DFT results

With DD-PBE0 on HSE06 geometries, we obtain for a Nᵢ center in bixbyite In₂O₃ (charge 0, spin 1/2, about C1 symmetry, nucleus: In with 6 O at 2.12 to 2.34 Å and 1 N at 2.13 Å, 2.13 Å from the atom with the most spin) a C_Q(¹¹⁵In) of -221 MHz and a Voronoi atomic spin population ρ of -0.002 electrons.